Calculated properties

We ran PBEsol (partly with r²SCAN force constants) + T-matrix on an Y<sub>Si</sub> center in 4H-silicon carbide (space group #186) (4H polytype, quasi-cubic (k) Si site, charge -1) (remark: not checked against measurements; the defect's scattering is probably a little low; a weak resonance can come from the cell's size; from a small supercell, whose images affect the defect strongly) and found that its resonant phonon-scattering frequency is 3.7 THz.